Computed values

Crystal & Space group & Functional & Lowest optical phonon at the zone centre (negative if imaginary) [cm⁻¹] \\
\hline
PdAgSi$_2$ & Cmcm, no. 63 & PET-OMat-S (machine-learned potential) & 41.47 \\